DFT results

Fe2VAl [P-3m1]
functional: r2SCAN
net magnetization: 0.00 μB/atom

BiSiAsO$_5$ [P$\bar{1}$, no. 2]
functional: HSE06
computed E$_g$: 4.84 eV